First-principles data

Compound & System & Method & Theoretical VBM–CBM gap [eV] \\
\hline
Au4AgSn & (010) film, about 13 Å thick (on the ordered crystal's own axes), with In for the outermost Au & sX-LDA & 0.00 \\